Computed values

## decomposition of adsorbed SiClI₃ to adsorbed SiClI₂ and adsorbed I on the silicon-terminated (10-11) face of hexagonal MoSi₂
RPBE//rev-vdW-DF2 results
remark: the saddle has no imaginary mode on a rigid slab; the reactant is unbound in this method, so this means little
activation energy (E_a) relative to the adsorbed reactant state: 0.35 eV

## Ge–Si bond cleavage in Ge(SiH₃)F₂-SiH₃ (a cluster model of SiGe) by OH⁻ in aqueous solution, microsolvated by 3 extra waters, 1 mol/L etchant, associative route
ωB97M-V/SMD//B3LYP-D4 results
remark: this method missed its lab check
electronic energy of the reactant complex relative to the isolated reactants: -46.6 kJ/mol
electronic energy of the intermediate (IM, adduct) relative to the separated-reactant asymptote: -122.4 kJ/mol
relative electronic energy of transition state 2 (Ge-Si scission and H transfer, separated reactants as zero): 25.5 kJ/mol
ΔE_el(separated reactants → product complex): -148.7 kJ/mol

## a-SiO₂ (4.1 OH/nm²), reaction [C2H2N3]* + MoO2Cl2 → Cl* + [C2H2N3]MoO2Cl at a full inhibitor layer of 1,2,4-triazole (bound by triazole + OH* → C2H2N3* + H2O; 3.4 per nm²), supercell area 1.45 nm², p_gas = 10 Pa
transition-state theory on ωB97M-V//r2SCAN+rVV10 results
remark: not checked against measurements; one patch of a glass that a learned potential made; the slab has a lower form; with estimated vibrations
decadic logarithm of the rate constant for release of the gaseous product from the surface in s⁻¹ at 400 °C: 13.0

## fragmentation pathway [AgCl(N₂)]⁺ → Ag(N₂) + [Cl]⁺ (gas phase)
ωB97M-V//ωB97X-D3(BJ) results
remark: not checked against measurements; a ligand is only loosely held, with no true bond
dissociation energy at 0 K: 7.07 eV